Calculated properties

| Compound | Symmetry | Functional | Remark | Result |
|---|---|---|---|---|
| Pb2MgSSe2 | Imm2, no. 44 | DFT-LDA | - | directionally averaged hole effective mass (harmonic mean) 0.186 m_e |
| Mg2Sc2N2SO | I4/mmm, no. 139 | DFT (PBEsol) | - | directionally averaged hole effective mass (harmonic mean) 0.316 m_e; VRH shear modulus G 107.0 GPa; polycrystalline Young's modulus (Hill) 260.1 GPa; highest Gamma-point phonon wavenumber of the calculated cell 572.9 cm^-1; VRH Poisson's ratio 0.215; polycrystalline P-wave velocity 8.992 km/s |
| AuSeO3 | P-1 | rVV10 | doubtful | directionally averaged hole effective mass (harmonic mean) 0.925 m_e |
| ordered Ge0.1Si0.9 | I-4, no. 82 | DFT (r2SCAN) | - | directionally averaged hole effective mass (harmonic mean) 0.211 m_e |
| Li2CdSiS3Te | Cm | DFT (PBEsol) | - | directionally averaged hole effective mass (harmonic mean) 0.911 m_e; VRH shear modulus G 16.63 GPa; polycrystalline Young's modulus (Hill) 43.86 GPa; highest Gamma-point phonon wavenumber of the calculated cell 512.2 cm^-1; VRH Poisson's ratio 0.318; polycrystalline P-wave velocity 4.198 km/s |
| Sb2Te2O7 | C2/m, no. 12 | DFT (r2SCAN) | doubtful | directionally averaged hole effective mass (harmonic mean) 1.092 m_e |
| Sn2TaNbO7 | Cm, no. 8 | DFT (r2SCAN) | - | directionally averaged hole effective mass (harmonic mean) 0.873 m_e; highest Gamma-point phonon wavenumber of the calculated cell 836.6 cm^-1; E_mix (ref. Sn2Nb2O7 and Sn2Ta2O7, both C2/m) 0.267 meV per atom |
| Cs2ZnMgI2Br4 | I4/mmm, no. 139 | DFT (PBEsol) | - | directionally averaged hole effective mass (harmonic mean) 0.801 m_e |
| CsCuClBr | Cmcm, no. 63 | DFT (PBEsol) | doubtful | directionally averaged hole effective mass (harmonic mean) 2.846 m_e |
| CsCdCuSe2 | Cmme | DFT (r2SCAN) | - | directionally averaged hole effective mass (harmonic mean) 1.228 m_e |
| K2InF5 | P4/mmm, no. 123 | r2SCAN+D3(BJ)-ATM | doubtful | directionally averaged hole effective mass (harmonic mean) 3.536 m_e |
| KMg2InSe2S2 | Fmm2, no. 42 | DFT (PBEsol) | doubtful | directionally averaged hole effective mass (harmonic mean) 0.970 m_e |
| CaGa2As2O7 | R32, no. 155 | DFT-LDA | doubtful | directionally averaged hole effective mass (harmonic mean) 2.664 m_e |
| K3TaSeTe3 | R3m | AM05 | - | directionally averaged hole effective mass (harmonic mean) 0.719 m_e |
| CuInGa4Te8 | P-42m, no. 111 | DFT (r2SCAN) | doubtful | directionally averaged hole effective mass (harmonic mean) 0.264 m_e |
| Cd4SSe2Te | Cm, no. 8 | optB88-vdW | - | directionally averaged hole effective mass (harmonic mean) 0.163 m_e |
| InAlGa3PAs4 | Cm, no. 8 | DFT (r2SCAN) | - | directionally averaged hole effective mass (harmonic mean) 0.170 m_e; highest Gamma-point phonon wavenumber of the calculated cell 408.7 cm^-1; E_mix (ref. InAl4PAs4 and InGa4PAs4, both Cm) -1.980 meV per atom |
| RbY2TlSe4 | P-6m2 | TASK | - | directionally averaged hole effective mass (harmonic mean) 1.121 m_e |
| CsRb3C4N4 | Fmm2 | N12 | doubtful | directionally averaged hole effective mass (harmonic mean) 3.365 m_e |
| In2Sc3N5 | C2/m | DFT (PBEsol) | doubtful | directionally averaged hole effective mass (harmonic mean) 0.496 m_e |
| Cs2P2SO5 | Imm2 | DFT (r2SCAN) | doubtful | directionally averaged hole effective mass (harmonic mean) 2.504 m_e |
| SrMgZn2H8 | Cmmm, no. 65 | mBEEF | - | directionally averaged hole effective mass (harmonic mean) 0.590 m_e |
| CaIn2S3O | Cm | DFT (PBEsol) | doubtful | directionally averaged hole effective mass (harmonic mean) 0.641 m_e |
| BaW2Se6 | C2/m, no. 12 | DFT (r2SCAN) | doubtful | directionally averaged hole effective mass (harmonic mean) 0.693 m_e |
| Cu4Zn2Si2Se5S3 | P1 | TM | doubtful | directionally averaged hole effective mass (harmonic mean) 0.549 m_e |
| CuCNO | P6_3mc, no. 186 | r2SCAN+D3(BJ) | doubtful | directionally averaged hole effective mass (harmonic mean) 2.073 m_e |
| Ca4AsPF2 | Pmm2 | MS0 | - | directionally averaged hole effective mass (harmonic mean) 0.396 m_e |
| Sr4Po3S | Pm-3m | DFT (r2SCAN) | - | directionally averaged hole effective mass (harmonic mean) 0.328 m_e; highest Gamma-point phonon wavenumber of the calculated cell 135.6 cm^-1 |
| AlGaS5 | I-4, no. 82 | DFT (PBEsol) | doubtful | directionally averaged hole effective mass (harmonic mean) 0.770 m_e |
| Cu2MgSiO4 | C2/m | DFT (PBEsol) | doubtful: two programs disagree under PBEsol | directionally averaged hole effective mass (harmonic mean) 3.279 m_e |
| MgZn2S2Se | Imm2, no. 44 | DFT (r2SCAN) | - | directionally averaged hole effective mass (harmonic mean) 0.510 m_e |
| Li2CaOS | P4/mmm | DFT-LDA | - | directionally averaged hole effective mass (harmonic mean) 0.689 m_e |